Relaxed structures from a DFT study of Hf on Al's site next to Zr on Al's site in Al2O3 (R-3c)

They can include metastable forms and reference structures, such as a clean host or a free molecule. Learned potentials proposed many of the starting structures, and made any amorphous part.

A periodic cell (Al74HfO114Zr, charge -1, net moment 1 μB), relaxed in r2SCAN:
190
Lattice="4.7594 10.9914 -4.332 7.1392 -9.6175 -4.332 -11.8986 -1.3739 -4.332" pbc="T T T"
O -0.731 -1.478 -11.91
O 1.652 0.112 -11.912
O -0.934 1.381 -11.891
Al -0.001 0 -11.074
Al 0.003 -2.746 -10.59
Al -2.375 1.376 -10.581
Al 2.382 1.368 -10.599
O 3.091 -2.86 -9.762
O -4.008 -1.267 -9.758
O 0.725 -1.264 -9.756
O 5.505 -1.265 -9.768
O 3.307 -0.021 -9.789
O 0.729 1.262 -9.753
O 5.512 1.252 -9.8
O -1.656 2.861 -9.752
O 3.108 2.857 -9.765
O -1.665 -5.362 -9.691
O -3.85 -4.08 -9.685
O 0.915 -4.125 -9.745
O -1.643 -2.851 -9.739
O -1.457 -0.004 -9.749
O -4.014 1.262 -9.744
O -3.829 4.124 -9.748
O 0.924 4.123 -9.738
O -1.659 5.395 -9.736
Al 4.768 2.724 -8.962
Al -4.786 -5.459 -8.861
Al 0.001 -5.495 -8.897
Al -2.374 -1.374 -8.903
Al 2.381 -1.377 -8.93
Al 7.154 -1.382 -8.907
Al -4.748 2.746 -8.9
Al -0.005 2.753 -8.914
Al -2.38 6.878 -8.905
Al 4.789 -0.043 -8.471
Al -4.768 -8.224 -8.366
Al -2.384 -4.12 -8.397
Al 2.372 -4.123 -8.424
Al -4.754 -0.001 -8.425
Al -0.004 -0.001 -8.432
Al 9.527 -0.002 -8.426
Al -2.386 4.128 -8.425
Al 2.398 4.114 -8.414
Al -4.767 8.247 -8.425
O 4.09 1.443 -7.732
O -0.924 -9.619 -7.588
O -3.109 -8.354 -7.559
O -0.729 -6.757 -7.571
O 1.456 -5.492 -7.577
O -5.505 -4.23 -7.56
O -0.727 -4.231 -7.57
O 4.006 -4.23 -7.568
O -3.095 -2.634 -7.565
O 1.641 -2.644 -7.587
O 6.396 -2.621 -7.575
O -5.63 -1.408 -7.598
O -0.917 -1.37 -7.582
O 3.847 -1.413 -7.637
O 8.601 -1.361 -7.575
O -3.109 -0.117 -7.585
O 1.662 -0.134 -7.633
O 6.425 -0.121 -7.597
O -5.459 1.497 -7.574
O -0.761 1.482 -7.615
O 8.8 1.482 -7.584
O 1.455 2.733 -7.601
O 6.264 2.73 -7.61
O -3.296 2.753 -7.58
O -5.463 4.021 -7.581
O -0.749 4.007 -7.614
O 4.088 4.022 -7.645
O 8.783 4.011 -7.576
O -7.866 5.628 -7.574
O -3.116 5.615 -7.587
O 1.657 5.585 -7.551
O -5.676 6.877 -7.566
O -0.926 6.868 -7.58
O -3.108 8.137 -7.596
O -5.51 -6.749 -7.531
O -3.309 -5.478 -7.539
O -7.955 2.853 -7.441
Al 2.467 1.326 -6.871
Al 4.784 5.519 -6.768
Al -2.372 9.623 -6.766
Al -7.151 -6.87 -6.727
Al -2.383 -6.864 -6.727
Al 2.373 -6.873 -6.747
Al -4.746 -2.755 -6.735
Al -0.006 -2.75 -6.738
Al 4.753 -2.745 -6.742
Al 9.519 -2.718 -6.71
Al 7.17 1.348 -6.745
Al -7.102 1.422 -6.704
Al -2.396 1.365 -6.742
Al -4.758 5.501 -6.739
Al -0.035 5.484 -6.731
Al 4.876 2.751 -6.352
Al 2.393 -9.619 -6.269
Al 0 -5.495 -6.254
Al 4.728 -5.472 -6.25
Al -7.11 -1.364 -6.262
Al -2.383 -1.379 -6.257
Al 2.378 -1.408 -6.283
Al 7.145 -1.379 -6.254
Al -0.042 2.701 -6.286
Al -4.746 2.756 -6.252
Al -2.397 6.879 -6.261
Al 2.394 6.872 -6.256
Al 7.161 6.884 -6.254
Al -4.767 -5.5 -6.231
Al -9.6 2.79 -6.145
O 3.273 2.5 -5.73
O 3.2 0.011 -5.548
O 0.822 1.274 -5.533
O 3.466 5.633 -5.495
O 3.115 -8.134 -5.419
O 0.933 -6.877 -5.434
O 5.634 -6.853 -5.384
O -1.651 -5.608 -5.413
O 3.098 -5.605 -5.411
O -8.778 -3.991 -5.422
O -4.031 -4.016 -5.399
O 0.732 -4.016 -5.419
O 5.474 -4.002 -5.398
O -1.463 -2.752 -5.429
O 3.298 -2.762 -5.42
O -6.213 -2.746 -5.416
O -8.796 -1.463 -5.439
O -4.026 -1.493 -5.411
O 0.726 -1.503 -5.42
O 5.501 -1.502 -5.421
O -6.395 0.113 -5.388
O -1.676 0.099 -5.414
O -8.592 1.389 -5.387
O -3.847 1.366 -5.416
O 5.732 1.357 -5.446
O -6.375 2.638 -5.373
O -1.688 2.621 -5.421
O -4.033 4.238 -5.41
O 0.482 4.227 -5.446
O 5.523 4.226 -5.427
O -1.522 5.538 -5.395
O 0.735 6.743 -5.401
O 5.563 6.794 -5.399
O 3.109 8.366 -5.413
O 0.923 9.611 -5.421
O 7.811 -5.573 -5.275
Al 4.749 -8.247 -4.56
Al -2.37 -4.124 -4.569
Al 2.373 -4.121 -4.57
Al -9.537 0.009 -4.579
Al -4.757 -0.007 -4.572
Al -0.038 -0.034 -4.564
Al 4.797 -0.019 -4.609
Zr 2.36 4.016 -4.571
Al -2.386 4.124 -4.571
Al 4.763 8.239 -4.569
Al 2.389 -6.867 -4.104
Al -4.757 -2.757 -4.09
Al 0 -2.743 -4.098
Al 4.746 -2.742 -4.089
Al -7.136 1.371 -4.079
Al -2.394 1.376 -4.094
Hf 2.4 1.495 -4.116
Al -0.038 5.511 -4.055
Al 4.793 5.531 -4.096
O 1.667 -5.383 -3.257
O -0.912 -4.106 -3.292
O 1.653 -2.864 -3.253
O -5.48 -1.274 -3.262
O -0.788 -1.291 -3.262
O 4.025 -1.247 -3.261
O -3.127 2.859 -3.251
O 3.837 -4.116 -3.243
O -3.117 -2.876 -3.242
O 1.319 -0.103 -3.175
O -3.309 -0.004 -3.249
O -5.484 1.259 -3.244
O -0.766 1.267 -3.233
O 4.235 1.271 -3.22
O -0.973 4.135 -3.215
O 1.544 5.481 -3.096
O 1.501 2.936 -2.93
Al -2.396 -1.386 -2.408
Al 2.367 -1.374 -2.407
Al -0.115 2.744 -2.31
Al -0.021 -0.017 -1.896
O -1.666 -0.111 -1.075
O 0.915 -1.385 -1.047
O 0.668 1.468 -1.008
